Computed values

Within r²SCAN, orthorhombic SrPbTi2O6 (space group Amm2) is found to have a mean atoms-in-molecules (AIM) charge on Sr of 1.64 e, a mean atoms-in-molecules (AIM) charge on Pb of 1.42 e, a mean atoms-in-molecules (AIM) charge on Ti of 2.31 e and a mean atoms-in-molecules (AIM) charge on O of -1.28 e.
orthorhombic Cu3GeS4 (space group Pmn21) was studied in r²SCAN, where its mean atoms-in-molecules (AIM) charge on Cu equals 0.60 e, its mean atoms-in-molecules (AIM) charge on Ge equals 1.34 e and its mean atoms-in-molecules (AIM) charge on S equals -0.78 e.
SrIn2As2 (space group P63/mmc) was studied in r2SCAN+rVV10, where its mean atoms-in-molecules (AIM) charge on Sr equals 1.42 e, its mean atoms-in-molecules (AIM) charge on In equals 0.57 e and its mean atoms-in-molecules (AIM) charge on As equals -1.29 e.
triclinic Cu4Au3Al2 (space group P-1) was studied in r²SCAN, where its mean atoms-in-molecules (AIM) charge on Cu equals -0.02 e, its mean atoms-in-molecules (AIM) charge on Au equals -1.14 e and its mean atoms-in-molecules (AIM) charge on Al equals 1.77 e.
Within r2SCAN+U+rVV10, orthorhombic TiOI (space group Pmmn) is found to have a mean atoms-in-molecules (AIM) charge on Ti of 1.91 e, a mean atoms-in-molecules (AIM) charge on O of -1.36 e and a mean atoms-in-molecules (AIM) charge on I of -0.55 e.
orthorhombic K2LiSnCl5 (space group Cmc21) was studied in r2SCAN+rVV10, where its mean atoms-in-molecules (AIM) charge on K equals 0.86 e, its mean atoms-in-molecules (AIM) charge on Li equals 0.91 e, its mean atoms-in-molecules (AIM) charge on Sn equals 1.27 e and its mean atoms-in-molecules (AIM) charge on Cl equals -0.78 e.
BaMgGa (space group Pnma) was studied in r²SCAN, where its mean atoms-in-molecules (AIM) charge on Ba equals 1.06 e, its mean atoms-in-molecules (AIM) charge on Mg equals 1.15 e and its mean atoms-in-molecules (AIM) charge on Ga equals -2.21 e.
Within r²SCAN, tetragonal TmLuCu2O2Se2 (space group P4mm) is found to have a mean atoms-in-molecules (AIM) charge on Tm of 2.12 e, a mean atoms-in-molecules (AIM) charge on Lu of 2.13 e, a mean atoms-in-molecules (AIM) charge on Cu of 0.35 e, a mean atoms-in-molecules (AIM) charge on O of -1.40 e and a mean atoms-in-molecules (AIM) charge on Se of -1.07 e.
tetragonal Hg2SnGeAs4 (space group I-4) was studied in r2SCAN+rVV10, where its mean atoms-in-molecules (AIM) charge on Hg equals 0.13 e, its mean atoms-in-molecules (AIM) charge on Sn equals 0.81 e, its mean atoms-in-molecules (AIM) charge on Ge equals 0.53 e and its mean atoms-in-molecules (AIM) charge on As equals -0.40 e.
Within r²SCAN, MnRu4Ga3 (space group I4/mmm) is found to have a mean atoms-in-molecules (AIM) charge on Mn of 0.77 e, a mean atoms-in-molecules (AIM) charge on Ru of -0.57 e and a mean atoms-in-molecules (AIM) charge on Ga of 0.50 e.
monoclinic C3H8AgN5O2 (space group P21) was studied in r2SCAN+rVV10, where its mean atoms-in-molecules (AIM) charge on Ag equals 0.54 e, its mean atoms-in-molecules (AIM) charge on C equals 1.04 e, its mean atoms-in-molecules (AIM) charge on O equals -0.96 e, its mean atoms-in-molecules (AIM) charge on N equals -1.07 e and its mean atoms-in-molecules (AIM) charge on H equals 0.45 e.
hollandite RbCr4O8 was studied in r2SCAN+U, where its mean atoms-in-molecules (AIM) charge on Rb equals 0.88 e, its mean atoms-in-molecules (AIM) charge on Cr equals 2.02 e and its mean atoms-in-molecules (AIM) charge on O equals -1.12 e.
KNpO3 (space group Pnma) was studied in r2SCAN+U, where its mean atoms-in-molecules (AIM) charge on K equals 0.85 e, its mean atoms-in-molecules (AIM) charge on Np equals 2.70 e and its mean atoms-in-molecules (AIM) charge on O equals -1.18 e.
tetragonal Pd12CuSn3 (space group P4/mmm) was studied in r²SCAN, where its mean atoms-in-molecules (AIM) charge on Pd equals -0.25 e, its mean atoms-in-molecules (AIM) charge on Cu equals 0.30 e and its mean atoms-in-molecules (AIM) charge on Sn equals 0.89 e.
orthorhombic Ca3Pd2In2 (space group Pbcm) was studied in r²SCAN, where its mean atoms-in-molecules (AIM) charge on Ca equals 1.36 e, its mean atoms-in-molecules (AIM) charge on Pd equals -1.34 e and its mean atoms-in-molecules (AIM) charge on In equals -0.70 e.
Within r²SCAN, rhombohedral NaBO2 (space group R-3c) is found to have a mean atoms-in-molecules (AIM) charge on Na of 0.89 e, a mean atoms-in-molecules (AIM) charge on B of 2.40 e and a mean atoms-in-molecules (AIM) charge on O of -1.65 e.
CaSc2Co9 (space group R-3m) was studied in r²SCAN, where its mean atoms-in-molecules (AIM) charge on Ca equals 1.31 e, its mean atoms-in-molecules (AIM) charge on Sc equals 1.50 e and its mean atoms-in-molecules (AIM) charge on Co equals -0.48 e.
monoclinic Sc3Al2Ge4 (space group C2/m) was studied in r²SCAN, where its mean atoms-in-molecules (AIM) charge on Sc equals 1.52 e, its mean atoms-in-molecules (AIM) charge on Al equals 1.50 e and its mean atoms-in-molecules (AIM) charge on Ge equals -1.89 e.
orthorhombic TiVCr (space group Imma) was studied in r²SCAN, where its mean atoms-in-molecules (AIM) charge on Ti equals 1.16 e, its mean atoms-in-molecules (AIM) charge on V equals -0.18 e and its mean atoms-in-molecules (AIM) charge on Cr equals -0.99 e.
Within r²SCAN, pyrite-type PdS2 is found to have a mean atoms-in-molecules (AIM) charge on Pd of 0.41 e and a mean atoms-in-molecules (AIM) charge on S of -0.20 e.
tetragonal LiAg3Br4 (space group I-42m) was studied in r2SCAN+rVV10, where its mean atoms-in-molecules (AIM) charge on Li equals 0.89 e, its mean atoms-in-molecules (AIM) charge on Ag equals 0.49 e and its mean atoms-in-molecules (AIM) charge on Br equals -0.59 e.
Within r2SCAN+rVV10, triclinic C8H7Br3N2O3 (space group P-1) is found to have a mean atoms-in-molecules (AIM) charge on C of 0.55 e, a mean atoms-in-molecules (AIM) charge on H of 0.27 e, a mean atoms-in-molecules (AIM) charge on O of -1.22 e, a mean atoms-in-molecules (AIM) charge on N of -1.31 e and a mean atoms-in-molecules (AIM) charge on Br of -0.01 e.
orthorhombic AgSbF7 (space group Pnma) was studied in r²SCAN, where its mean atoms-in-molecules (AIM) charge on Ag equals 1.37 e, its mean atoms-in-molecules (AIM) charge on Sb equals 3.40 e and its mean atoms-in-molecules (AIM) charge on F equals -0.68 e.
Within r²SCAN, monoclinic ScZrFe2Ge2C (space group Cm) is found to have a mean atoms-in-molecules (AIM) charge on Sc of 1.61 e, a mean atoms-in-molecules (AIM) charge on Zr of 1.69 e, a mean atoms-in-molecules (AIM) charge on Fe of 0.24 e, a mean atoms-in-molecules (AIM) charge on Ge of -1.03 e and a mean atoms-in-molecules (AIM) charge on C of -1.72 e.
Within r²SCAN, tetragonal Fe2Co4Ge2C (space group I4/mmm) is found to have a mean atoms-in-molecules (AIM) charge on Fe of 0.51 e, a mean atoms-in-molecules (AIM) charge on Co of 0.09 e, a mean atoms-in-molecules (AIM) charge on Ge of -0.09 e and a mean atoms-in-molecules (AIM) charge on C of -1.21 e.
ZrNbW14 (space group Cmmm) was studied in r²SCAN, where its mean atoms-in-molecules (AIM) charge on Zr equals 1.25 e, its mean atoms-in-molecules (AIM) charge on Nb equals 0.76 e and its mean atoms-in-molecules (AIM) charge on W equals -0.14 e.
Within r²SCAN, hexagonal Mg3BN3 (space group P63/m) is found to have a mean atoms-in-molecules (AIM) charge on Mg of 1.70 e, a mean atoms-in-molecules (AIM) charge on B of 2.14 e and a mean atoms-in-molecules (AIM) charge on N of -2.42 e.
Within r²SCAN, monoclinic Dy2O3 is found to have a mean atoms-in-molecules (AIM) charge on Dy of 2.15 e and a mean atoms-in-molecules (AIM) charge on O of -1.43 e.
tetragonal CsHBr2 (space group I4/mcm) was studied in r2SCAN+rVV10, where its mean atoms-in-molecules (AIM) charge on Cs equals 0.85 e, its mean atoms-in-molecules (AIM) charge on H equals 0.29 e and its mean atoms-in-molecules (AIM) charge on Br equals -0.57 e.
Within r2SCAN+U, tetragonal Ba2V5O9 (space group P4/mmm) is found to have a mean atoms-in-molecules (AIM) charge on Ba of 1.58 e, a mean atoms-in-molecules (AIM) charge on V of 1.67 e and a mean atoms-in-molecules (AIM) charge on O of -1.28 e.
Within r2SCAN+rVV10, rhombohedral K4Pa3USe8 (space group R-3m) is found to have a mean atoms-in-molecules (AIM) charge on K of 0.79 e, a mean atoms-in-molecules (AIM) charge on Pa of 1.87 e, a mean atoms-in-molecules (AIM) charge on U of 1.76 e and a mean atoms-in-molecules (AIM) charge on Se of -1.32 e.
trigonal PdGeTeO6 (space group P-31c) was studied in r²SCAN, where its mean atoms-in-molecules (AIM) charge on Pd equals 1.23 e, its mean atoms-in-molecules (AIM) charge on Ge equals 2.53 e, its mean atoms-in-molecules (AIM) charge on Te equals 3.41 e and its mean atoms-in-molecules (AIM) charge on O equals -1.20 e.